DFT results

| Compound | Symmetry | Theory | Result |
|---|---|---|---|
| Nb3Tc | P4/mmm, #123 | r2SCAN | volumetric mass density 9.27 g/cm³; energy relative to competing phases 16 meV atom⁻¹; E_coh per atom 6.61 eV per atom; total DOS at the Fermi energy 0.61 per eV per atom |
| KAg11V12F72 | C2/m, #12 | r2SCAN | volumetric mass density 3.86 g/cm³; energy relative to competing phases 11 meV atom⁻¹; E_coh per atom 4.17 eV per atom |
| MoPd12 | Im-3, #204 | r2SCAN | volumetric mass density 11.32 g/cm³; energy relative to competing phases 78 meV atom⁻¹; E_coh per atom 4.20 eV per atom; total DOS at the Fermi energy 0.86 per eV per atom |
| YCoSn | Pnma, #62 | r2SCAN | volumetric mass density 6.99 g/cm³; energy relative to competing phases 64 meV atom⁻¹; E_coh per atom 4.52 eV per atom; total DOS at the Fermi energy 0.52 per eV per atom |